Calculated properties

compound	space group	system	functional	remark	result	measured
Ba₂NiZn	R3m	(112̄0) surface plane, film 4.3 angstroms in thickness	WC	-	workfunction 1.13 eV	-
Ca₃Mg₂In₂	Immm	-	r2SCAN	-	lattice parameter along the a axis 3.805 Å; lattice parameter b 5.039 Å; c-axis lattice parameter 21.19 Å; mass density 3.257 g/cm^3; nearest-neighbor distance averaged over all atoms 3.131 Å; shortest interatomic distance d_min 2.928 Å	-
BaNiGa₃	I4mm	(100) surface plane, film 6.6 angstroms in thickness	HSE06	-	calculated band-gap energy 0.00 eV	-
In₄N₃As	P3m1	(112̄0) surface plane, film 7.3 angstroms in thickness	HSE06	-	calculated band-gap energy 0.68 eV	-
TbRh₂Ge₂	I4/mmm	-	MVS	-	near-Fermi-level density of states (DOS, window half-width ≈ 0.2 eV) 0.532 states/eV per atom; spin polarization P close to the Fermi level -5.62 %; maximum atom-resolved spin moment 5.923 Bohr magnetons	ordered moment = 9.4 μB (for Tb)
Pd₄Zn₂GaSn	P4/mmm	neutral Sn_{Pd}, 32-atom simulation cell	OFR2	-	near-Fermi-level density of states (DOS, window half-width ≈ 0.4 eV) 0.345 states/eV per atom	-
α-SrTa₂O₆	-	Ru_{Ta}, 1 of 8 replaced	LDA	-	total spin magnetic moment of the cell 3.001 Bohr magnetons; maximum atom-resolved spin moment 1.812 Bohr magnetons	-
W₂B	I4/mcm	-	revTPSS	-	near-Fermi-level density of states (DOS, window half-width ≈ 0.4 eV) 0.543 states/eV per atom	-
Cu3Au-type TaIr₃	-	-	HSE06	-	near-Fermi-level density of states (DOS, window half-width ≈ 0.4 eV) 0.228 states/eV per atom	-
Ta₂Nb₂W₇Mo	P3m1	neutral Va_{Nb} (14-fold site), vs. pure elements, 36 atoms/cell	HSE06	doubtful: it includes the strain energy of another functional's geometry	E_form 4.99 eV	-
zinc-blende GaN	-	Cr_{Ga}, 1 of 27 replaced	DD-r2SCANH	-	total spin magnetic moment of the cell 3 Bohr magnetons; maximum atom-resolved spin moment 2.541 Bohr magnetons	-
Pb₃Zn₂S₂Te₃	Cm	neutral Pb_{Te} (site 3 of 3), vs. pure elements, 30 atoms/cell	MACE-MPA-0 (machine-learned potential)	-	E_form 1.40 eV	-
Ta₁₆V₂N₉	C2/m	two dopants in close proximity	BEEF-vdW	doubtful: it includes the strain energy of another functional's geometry	pair interaction energy (negative = attractive) 0.004 eV	-
Ba₂IrO₃	Immm	(100) surface plane, film 7.7 angstroms in thickness	BEEF-vdW	-	near-Fermi-level density of states (DOS, window half-width ≈ 0.2 eV) 0.934 states/eV per atom	-
Co₄Pt₃	I4/mmm	(100) surface plane, film 5.3 angstroms in thickness	r2SCAN	doubtful: the cells may differ in a second way, such as a distortion that only some of them made, so their differences needn't come from the stated change	workfunction 4.94 eV	-
MnCoPt₂Ni₂	P2/m	(001) surface plane, film 6.3 angstroms in thickness	HSE06	-	calculated band-gap energy 0.00 eV	-